| Formula | Symmetry | Functional | Theoretical least direct gap by G0W0 with spin-orbit coupling [eV] | Theoretical excess of the least direct gap over the band gap by G0W0 with spin-orbit coupling [eV] |
|---|---|---|---|---|
| MgGeTeO$_6$ | P312, trigonal | G0W0 from r2SCAN (with r2SCAN's spin-orbit coupling added) | 2.94 | 0.00 |
| ordered ZnTe$_{0.8}$Se$_{0.2}$ | P3m1, trigonal | G0W0 from r2SCAN (with r2SCAN's spin-orbit coupling added) | 1.50 | 0.00 |
| Co2Al4O9 | C2/m | G0W0 from r2SCAN | 3.33 | 0.06 |
| Sn3Ta4O13 | R3 | G0W0 from r2SCAN (with r2SCAN's spin-orbit coupling added) | 4.03 | 0.03 |
| HgGa$_4$As$_4$Te | P1, triclinic | G0W0 from r2SCAN (with r2SCAN's spin-orbit coupling added) | 0.74 | 0.00 |
| Rb$_2$BiTaO$_6$ | Fm$\bar{3}$m, cubic | G0W0 from r2SCAN (with r2SCAN's spin-orbit coupling added) | 2.26 | 0.04 |
| Zn2TeS | Cm | G0W0 from r2SCAN (with r2SCAN's spin-orbit coupling added) | 2.29 | 0.00 |
| Cs$_4$Sn$_2$Br$_3$Cl$_9$ | Cm, monoclinic | G0W0 from r2SCAN (with r2SCAN's spin-orbit coupling added) | 4.78 | 0.00 |
| Ba$_2$In$_4$AsP$_3$ | P3m1, trigonal | G0W0 from r2SCAN (with r2SCAN's spin-orbit coupling added) | 0.64 | 0.00 |
| NH4GeBO4 | Pna21 | G0W0 from r2SCAN (with r2SCAN's spin-orbit coupling added) | 7.66 | 0.00 |
| ordered In$_{0.5}$Al$_{0.5}$P | I$\bar{4}$2d, tetragonal | G0W0 from r2SCAN (with r2SCAN's spin-orbit coupling added) | 2.55 | 0.00 |
| ZnHfN$_2$ | P3m1, trigonal | G0W0 from r2SCAN (with r2SCAN's spin-orbit coupling added) | 3.68 | 0.33 |
| 3C-AlN | - | G0W0 from r2SCAN | 6.30 | 0.95 |
| tetragonal Tl₂HgSnTe₄ | I-42m, No. 121 | G0W0 from r2SCAN (with r2SCAN's spin-orbit coupling added) | 0.89 | 0.34 |
| GaAl4Sb5 | Imm2 | G0W0 from r2SCAN (with r2SCAN's spin-orbit coupling added) | 1.80 | 0.23 |
| ScRh(BO$_3$)$_2$ | R$\bar{3}$, rhombohedral | G0W0 from r2SCAN (with r2SCAN's spin-orbit coupling added) | 4.05 | 0.12 |
| Rb2Se5 | P212121 | G0W0 from r2SCAN (with r2SCAN's spin-orbit coupling added) | 2.01 | 0.05 |
| Na$_2$GeBrCl$_3$ | Cm, monoclinic | G0W0 from r2SCAN (with r2SCAN's spin-orbit coupling added) | 4.06 | 0.00 |
| BaGe$_2$Te$_3$Se$_2$ | Fd$\bar{3}$m, cubic | G0W0 from r2SCAN (with r2SCAN's spin-orbit coupling added) | 1.52 | 0.02 |
| BiSF | P4/nmm, tetragonal | G0W0 from r2SCAN (with r2SCAN's spin-orbit coupling added) | 2.23 | 0.22 |
| 2H-SiC | P63mc | G0W0 from r2SCAN | 5.40 | 1.89 |
| MgSiBP3 | Cc | G0W0 from r2SCAN | 2.60 | 0.28 |
| molybdenite (MoS$_2$) | P6$_3$/mmc, hexagonal | G0W0 from r2SCAN (with r2SCAN's spin-orbit coupling added) | 2.02 | 0.62 |
| Zn$_4$AlSbTe$_4$ | R3m, rhombohedral | G0W0 from r2SCAN (with r2SCAN's spin-orbit coupling added) | 2.06 | 0.00 |